The (110) facet of Pt$_4$CuGa in C2/m (10.8 Å thick) was studied in PBEsol, where its average DOS within approximately ±0.2 eV of the Fermi level equals 0.651 states/eV per atom. Zr5NbBC4 in C2/m was studied in HSE06, where its formation enthalpy equals -0.85 eV/atom. La replacing Ta in 2Ha-tantalum diselenide (1 of 8 replaced) was studied in rVV10 (remark: doubtful: the cells may differ in a second way, such as a distortion that only some of them made, so their differences needn't come from the stated change), where its average DOS within approximately ±0.4 eV of the Fermi level equals 0.577 states/eV per atom. The (111) facet of lithium hexahydridoplatinate(IV) in Fm$\bar{3}$m (11.4 Å thick) was studied in WC, where its CBM depth below vacuum equals 3.05 eV. The (010) facet of Y$_2$ScIn$_3$Se$_6$ in C2/m (18.0 Å thick) was studied in HSE06, where its E$_{vac}$ − E$_{VBM}$ equals 3.95 eV. Within PBEsol, a neutral In-on-P antisite defect (site 1 of 3) in In$_6$NP$_3$As$_2$ in Pm (24-atom simulation cell) is found to have an average outward displacement of the defect's nearest neighbors of 0.209 angstrom and a largest atomic shift in the host crystal of 0.311 angstrom. Within rev-vdW-DF2, Ta replacing Hf in Mg$_2$HfZrRh$_4$ in P4/mmm (1 of 4 replaced) is found to have an average DOS within approximately ±0.4 eV of the Fermi level of 0.390 states/eV per atom. Sb replacing Ge in Ge$_2$SnTe$_4$ in P$\bar{1}$ (1 of 10 replaced) was studied in PBEsol, where its average DOS within approximately ±0.4 eV of the Fermi level equals 0.400 states/eV per atom. Within SCAN+rVV10, a film with its surfaces parallel to the (110) planes of K$_2$CuO$_2$ (roughly 11 angstroms thick, using the ordered phase's crystallographic axes, outermost copper atoms replaced by mercury) is found to have a max. atomic spin moment m$_s$ of 0.387 μB. Au$_3$Ag$_7$ in C2/m was studied in EAM (force field), where its average volume per atom equals 16.8 Å³/atom. K$_2$SrCr$_2$O$_8$ in R$\bar{3}$m was studied in PBEsol, where its effective mass of electrons equals 2.78 m_0. Sr3LaIn4 in P4/mmm was studied in HSEsol, where its average volume per atom equals 31.7 Å³/atom. A neutral vacancy on the Sn sublattice (site 2 of 2) in La$_8$Sn$_5$Te in I$\bar{4}$ (28-atom supercell, referenced to the pure elements) was studied in HSE06 (remark: doubtful: it includes the strain energy of another functional's geometry), where its E$_f$ equals 3.26 eV. Te substituting for Br (6-fold site) in RbLiBr2 in P4/nmm (1 in 16) was studied in PBEsol, where its net μ$_{spin}$ per cell equals 1 μB and its max. atomic spin moment m$_s$ equals 0.474 μB. Within r2SCAN+D3(BJ)-ATM, the (110) facet of rubidium aluminate in I$\bar{4}$2d (15.8 Å thick) is found to have an E$_{vac}$ − E$_{VBM}$ of 4.91 eV. Within PBEsol+D3(BJ), Zn replacing Ca in LiCa$_3$SbO$_6$ in R$\bar{3}$c (1 of 12 replaced) (remark: doubtful: it includes the strain energy of another functional's geometry) is found to have a substitution energy of 4.66 eV. Within PBEsol, the (101) facet of W$_3$B$_2$ in P4/mbm (5.6 Å thick) is found to have a workfunction of 4.26 eV. Within PBEsol, the (110) facet of francium astatide in Pm$\bar{3}$m (6.6 Å thick) is found to have an E$_{vac}$ − E$_{VBM}$ of 4.81 eV. Within r2SCAN+D3(BJ)-ATM, P replacing S (site 2 of 3) in La$_3$CuGeS$_7$ in P6$_3$ (1 of 14 replaced) is found to have a substitution energy of 2.96 eV. Within HSE06, the (101) surface of Zr2N in I41/amd (8.1 Å film) is found to have an average DOS within approximately ±0.2 eV of the Fermi level of 0.737 states/eV per atom. Within r2SCAN-L, S replacing N (next to 3 Mo and 3 V) in TiVMo$_2$N$_4$ in P$\bar{6}$m2 (1 of 16 replaced) (remark: doubtful: it includes the strain energy of another functional's geometry) is found to have a substitution energy of 1.72 eV. A neutral vacancy on the Co sublattice (next to 8 Co and 4 Pd) in Co$_3$Pd in P4/mmm (32-atom simulation cell) was studied in r2SCAN+rVV10, where its average DOS within approximately ±0.4 eV of the Fermi level equals 0.814 states/eV per atom, its DOS spin polarization near E$_F$ equals -64.25 %, its net μ$_{spin}$ per cell equals 46.63 μB and its max. atomic spin moment m$_s$ equals 2.105 μB. Within r2SCAN, In$_6$AlGaAs$_6$P$_2$ in I4/mmm is found to have a volumetric mass density of 6.284 g/cc, a mean nearest-neighbour (NN) spacing of 2.693 angstrom, a lattice parameter a of 5.560 angstrom, a c-axis lattice parameter of 22.18 angstrom, an average distance from Ga to its 6 nearest neighbors of 2.732 angstrom and an average distance from Al to its 6 nearest neighbors of 2.712 angstrom. niobium trisulfide-I in P$\bar{1}$ was studied in PBEsol+DMFT, where its largest screened d-shell local moment in the paramagnetic phase equals 0.070 μB and its largest instantaneous d-electron local moment equals 1.626 μB.